Calculated properties

crystal; symmetry; case; theory; density of states within about 0.4 eV of the Fermi level [states/eV per atom]
ordered SrPtGa₀.₅Al₀.₅; #72; -; hybrid DFT (HSE06); 0.459
Rh₃Ti₂Mg; #123; -; optB86b-vdW; 0.808
TaWMo2; P4/mmm; -; hybrid DFT (HSE06); 0.383
TiCuAl4; I4/mmm; neutral Al-on-Cu antisite, 24-atom cell; TASK; 0.600